Simulation summary

## amorphous SiO2 with 4.1×10¹⁴ OH/cm², reaction Mo(CO)6 → Mo(CO)5* + CO at a full inhibitor layer of benzotriazole (bound by benzotriazole + OH* → C6H4N3* + H2O; 2.1 per nm²), cell footprint 1.45 nm²
r2SCAN+rVV10 results
remark: not checked against measurements; one patch of a glass that a learned potential made; the slab has a lower form
TS energy relative to separated reactants: 0.66 eV
barrier height measured from the adsorbed state: 1.35 eV
increase in TS energy caused by the inhibitor, relative to the uninhibited surface, each at its best site: 0.29 eV
reaction energy from the separated reactants to the adsorbed products: 0.27 eV
energy of the separated products relative to the separated reactants: 0.50 eV